{"compound": "Co3 Fe1", "space_group": "P-3m1, no. 164", "system": "Ru(Fe) defect, dopant: Ru, 12.5%", "method": "r2SCAN", "DOS within ~0.4 eV of E_F [states/eV per atom]": 0.944, "spin polarisation in the vicinity of the Fermi level [%]": -58.57, "net spin magnetisation per cell [μB]": 59.43, "max. atomic spin moment m_s [μB]": 2.696}
{"compound": "Cr3Si-type Nb3Pt", "method": "GAM", "remark": "doubtful", "DOS within ~0.4 eV of E_F [states/eV per atom]": 1.120}